DFT results

Q: What does TASK give for monoclinic TiSiO$_4$ (P2$_1$/c, no. 14)?
A: The hole mass (harmonic mean over directions) is 1.756 m_e.

Task: estimate the DFT-LDA result for AlBN2 (Pmm2) (at 4.5 GPa) (remark: doubtful).
Answer: hole mass (harmonic mean over directions) 1.077 m_e